DFT results

Ba3CaGa3 in P63/mmc, neutral calcium vacancy (V_Ca), periodic cell with 42 atoms by HSE06 hybrid DFT => density of states within about 0.4 eV of the Fermi level 0.509 states/eV per atom
Cu3Sr5 in Fmmm, palladium replacing copper (Pd_Cu) (8-fold site), substituted fraction x = 1/12 by DFT (PBEsol) => density of states within about 0.4 eV of the Fermi level 0.662 states/eV per atom
Sc8SeSi3Te4 in R-3m, bismuth replacing scandium (Bi_Sc) (next to 3 Si and 3 Te), substituted fraction x = 1/16 by r2SCAN meta-GGA => density of states within about 0.4 eV of the Fermi level 0.332 states/eV per atom
TaNi5 in Cmmm, Sc substituting for Ta, 1 in 6 by r2SCAN meta-GGA => density of states within about 0.4 eV of the Fermi level 0.939 states/eV per atom